With PBEsol, we obtain for BaRh₂P₂ (I4/mmm) (r2SCAN structure) a resistivity–mean free path product for transport along a, constant-λ approximation of 12.3 ×10⁻¹⁶ Ω m², a (ρ₀λ)_c, constant mean free path of 16.7 ×10⁻¹⁶ Ω m² and a ρ·λ (constant-MFP model, with ρ taken as 3/Tr σ) of 13.5 ×10⁻¹⁶ Ω m².

Calculations on LaPdO3 (Pnma) (r2SCAN structure, axes c < a < b) with r²SCAN+SOC yield a resistivity–mean free path product for transport along a, constant-λ approximation of 13.8 ×10⁻¹⁶ Ω m², a ρ₀λ product along b (constant mean free path approximation) of 45.3 ×10⁻¹⁶ Ω m², a (ρ₀λ)_c, constant mean free path of 15.4 ×10⁻¹⁶ Ω m² and a ρ·λ (constant-MFP model, with ρ taken as 3/Tr σ) of 18.8 ×10⁻¹⁶ Ω m².

With r²SCAN+SOC, we obtain for Pd₃Be (Cmcm) (r2SCAN structure, axes a < c < b) a resistivity–mean free path product for transport along a, constant-λ approximation of 9.49 ×10⁻¹⁶ Ω m², a ρ₀λ product along b (constant mean free path approximation) of 12.9 ×10⁻¹⁶ Ω m², a (ρ₀λ)_c, constant mean free path of 15.2 ×10⁻¹⁶ Ω m² and a ρ·λ (constant-MFP model, with ρ taken as 3/Tr σ) of 12.1 ×10⁻¹⁶ Ω m².

With PBEsol, we obtain for ThCr2Si2-type SrCo₂Si₂ (r2SCAN structure) a resistivity–mean free path product for transport along a, constant-λ approximation of 19.9 ×10⁻¹⁶ Ω m², a (ρ₀λ)_c, constant mean free path of 16.7 ×10⁻¹⁶ Ω m² and a ρ·λ (constant-MFP model, with ρ taken as 3/Tr σ) of 18.7 ×10⁻¹⁶ Ω m².

With PBEsol, we obtain for tetragonal Nb₅Ge₃ (r2SCAN structure) a resistivity–mean free path product for transport along a, constant-λ approximation of 20.0 ×10⁻¹⁶ Ω m², a (ρ₀λ)_c, constant mean free path of 24.8 ×10⁻¹⁶ Ω m² and a ρ·λ (constant-MFP model, with ρ taken as 3/Tr σ) of 21.4 ×10⁻¹⁶ Ω m².

Calculations on HfNi4P2 (P42/mnm) (r2SCAN structure) with r²SCAN+SOC yield a resistivity–mean free path product for transport along a, constant-λ approximation of 13.2 ×10⁻¹⁶ Ω m², a (ρ₀λ)_c, constant mean free path of 10.8 ×10⁻¹⁶ Ω m² and a ρ·λ (constant-MFP model, with ρ taken as 3/Tr σ) of 12.3 ×10⁻¹⁶ Ω m².

With HSE06, we obtain for Ba₂NiSi₃ (P6̄2m) (r2SCAN structure) a resistivity–mean free path product for transport along a, constant-λ approximation of 104 ×10⁻¹⁶ Ω m², a (ρ₀λ)_c, constant mean free path of 13.0 ×10⁻¹⁶ Ω m² and a ρ·λ (constant-MFP model, with ρ taken as 3/Tr σ) of 31.3 ×10⁻¹⁶ Ω m².

Calculations on Cu₂HgSnTe₄ (I4̄2m) (r2SCAN structure) with r²SCAN+SOC (remark: without dispersion, so weakly bound layers or chains may lie too far apart; its Fermi surface is small, so slight doping could change this greatly; it has a gap, or nearly one, in some functional, so may be no metal) yield a resistivity–mean free path product for transport along a, constant-λ approximation of 443 ×10⁻¹⁶ Ω m², a (ρ₀λ)_c, constant mean free path of 462 ×10⁻¹⁶ Ω m² and a ρ·λ (constant-MFP model, with ρ taken as 3/Tr σ) of 449 ×10⁻¹⁶ Ω m².

With HSE06, we obtain for YPd₂Ga (Pnma) (r2SCAN structure, axes c < b < a) a resistivity–mean free path product for transport along a, constant-λ approximation of 19.5 ×10⁻¹⁶ Ω m², a ρ₀λ product along b (constant mean free path approximation) of 11.3 ×10⁻¹⁶ Ω m², a (ρ₀λ)_c, constant mean free path of 22.6 ×10⁻¹⁶ Ω m² and a ρ·λ (constant-MFP model, with ρ taken as 3/Tr σ) of 16.3 ×10⁻¹⁶ Ω m².

With r²SCAN+SOC, we obtain for ScPtIn (P-62m) (r2SCAN structure) a resistivity–mean free path product for transport along a, constant-λ approximation of 23.6 ×10⁻¹⁶ Ω m², a (ρ₀λ)_c, constant mean free path of 11.9 ×10⁻¹⁶ Ω m² and a ρ·λ (constant-MFP model, with ρ taken as 3/Tr σ) of 17.8 ×10⁻¹⁶ Ω m².

With PBEsol, we obtain for CaCu5-type LaCu₅ (P6/mmm) (r2SCAN structure) a resistivity–mean free path product for transport along a, constant-λ approximation of 13.5 ×10⁻¹⁶ Ω m², a (ρ₀λ)_c, constant mean free path of 6.75 ×10⁻¹⁶ Ω m² and a ρ·λ (constant-MFP model, with ρ taken as 3/Tr σ) of 10.1 ×10⁻¹⁶ Ω m².

Calculations on Pt₂CuAl (P4/mmm) (r2SCAN structure) with r2SCAN yield a resistivity–mean free path product for transport along a, constant-λ approximation of 23.9 ×10⁻¹⁶ Ω m², a (ρ₀λ)_c, constant mean free path of 15.3 ×10⁻¹⁶ Ω m² and a ρ·λ (constant-MFP model, with ρ taken as 3/Tr σ) of 20.1 ×10⁻¹⁶ Ω m².

With RPBE, we obtain for hexagonal vanadium disilicide (remark: not checked against measurements) a resistivity–mean free path product for transport along a, constant-λ approximation of 17.8 ×10⁻¹⁶ Ω m², a (ρ₀λ)_c, constant mean free path of 16.4 ×10⁻¹⁶ Ω m² and a direction-averaged ρ₀λ product (constant mean free path approximation) of 17.3 ×10⁻¹⁶ Ω m².

Calculations on face-centered cubic iridium with r2SCAN (remark: not checked against measurements) yield a ρλ at constant λ of 3.73 ×10⁻¹⁶ Ω m².

With r²SCAN+SOC, we obtain for L12 YPt₃ (r2SCAN structure) a ρλ at constant λ of 11.2 ×10⁻¹⁶ Ω m².

With r2SCAN, we obtain for LuPdAl (P6̄2m) (r2SCAN structure) a resistivity–mean free path product for transport along a, constant-λ approximation of 17.7 ×10⁻¹⁶ Ω m², a (ρ₀λ)_c, constant mean free path of 7.74 ×10⁻¹⁶ Ω m² and a ρ·λ (constant-MFP model, with ρ taken as 3/Tr σ) of 12.4 ×10⁻¹⁶ Ω m².

Calculations on Nb₅Se₄ (I4/m) (r2SCAN structure) with r²SCAN+SOC yield a resistivity–mean free path product for transport along a, constant-λ approximation of 27.2 ×10⁻¹⁶ Ω m², a (ρ₀λ)_c, constant mean free path of 14.9 ×10⁻¹⁶ Ω m² and a ρ·λ (constant-MFP model, with ρ taken as 3/Tr σ) of 21.3 ×10⁻¹⁶ Ω m².

Calculations on LuRu (Pm3̄m) (r2SCAN structure) with LAK yield a ρλ at constant λ of 7.31 ×10⁻¹⁶ Ω m².

With HSE06, we obtain for LaAuSn (P63mc) (r2SCAN structure) (remark: its Fermi surface is small, so slight doping could change this greatly) a resistivity–mean free path product for transport along a, constant-λ approximation of 190 ×10⁻¹⁶ Ω m², a (ρ₀λ)_c, constant mean free path of 398 ×10⁻¹⁶ Ω m² and a ρ·λ (constant-MFP model, with ρ taken as 3/Tr σ) of 230 ×10⁻¹⁶ Ω m².

Calculations on La₂Ni₂In (P4/mbm) (r2SCAN structure) with PBEsol yield a resistivity–mean free path product for transport along a, constant-λ approximation of 17.9 ×10⁻¹⁶ Ω m², a (ρ₀λ)_c, constant mean free path of 13.5 ×10⁻¹⁶ Ω m² and a ρ·λ (constant-MFP model, with ρ taken as 3/Tr σ) of 16.1 ×10⁻¹⁶ Ω m².

With PBEsol, we obtain for A15 Nb3Al (Pm-3n) (r2SCAN structure) (remark: the lattice has imaginary phonons at 295 K in one or more functionals) a ρλ at constant λ of 7.58 ×10⁻¹⁶ Ω m².

With r²SCAN+SOC, we obtain for NaAuSn (Pnma) (r2SCAN structure, axes b < a < c) a resistivity–mean free path product for transport along a, constant-λ approximation of 40.2 ×10⁻¹⁶ Ω m², a ρ₀λ product along b (constant mean free path approximation) of 19.5 ×10⁻¹⁶ Ω m², a (ρ₀λ)_c, constant mean free path of 24.7 ×10⁻¹⁶ Ω m² and a ρ·λ (constant-MFP model, with ρ taken as 3/Tr σ) of 25.7 ×10⁻¹⁶ Ω m².

Calculations on LiLuSn (P6₃mc) (r2SCAN structure) with LAK yield a resistivity–mean free path product for transport along a, constant-λ approximation of 47.1 ×10⁻¹⁶ Ω m², a (ρ₀λ)_c, constant mean free path of 57.5 ×10⁻¹⁶ Ω m² and a ρ·λ (constant-MFP model, with ρ taken as 3/Tr σ) of 50.2 ×10⁻¹⁶ Ω m².

With PBEsol, we obtain for C15 NaPt₂ (Fd3̄m) (r2SCAN structure) a ρλ at constant λ of 13.2 ×10⁻¹⁶ Ω m².

With HSE06, we obtain for LaAuSb (P6₃/mmc) (r2SCAN structure) (remark: without dispersion, so weakly bound layers or chains may lie too far apart; its Fermi surface is small, so slight doping could change this greatly; this method found a gap on its coarse mesh, which may be false) a resistivity–mean free path product for transport along a, constant-λ approximation of 414 ×10⁻¹⁶ Ω m², a (ρ₀λ)_c, constant mean free path of 744 ×10⁻¹⁶ Ω m² and a ρ·λ (constant-MFP model, with ρ taken as 3/Tr σ) of 486 ×10⁻¹⁶ Ω m².

With HSE06, we obtain for zirconium dodecaboride (ZrB₁₂) (Fm3̄m) (r2SCAN structure) a ρλ at constant λ of 13.1 ×10⁻¹⁶ Ω m².

With LAK, we obtain for YCo₂Si₂ (I4/mmm) (remark: not checked against measurements) a resistivity–mean free path product for transport along a, constant-λ approximation of 21.1 ×10⁻¹⁶ Ω m², a (ρ₀λ)_c, constant mean free path of 10.9 ×10⁻¹⁶ Ω m² and a direction-averaged ρ₀λ product (constant mean free path approximation) of 16.0 ×10⁻¹⁶ Ω m².

Calculations on A15 Nb₃Bi (r2SCAN structure) with PBEsol yield a ρλ at constant λ of 33.1 ×10⁻¹⁶ Ω m².

With RPBE, we obtain for CsCl-type CuBe (remark: not checked against measurements) a ρλ at constant λ of 6.56 ×10⁻¹⁶ Ω m².

Calculations on PdAsSe (P2₁3) (r2SCAN structure) with r²SCAN+SOC yield a ρλ at constant λ of 17.7 ×10⁻¹⁶ Ω m².

Calculations on YMgCu₄ (F4̄3m) with TASK (remark: not checked against measurements) yield a ρλ at constant λ of 13.6 ×10⁻¹⁶ Ω m².

With LAK, we obtain for fcc potassium (r2SCAN structure) a ρλ at constant λ of 23.0 ×10⁻¹⁶ Ω m².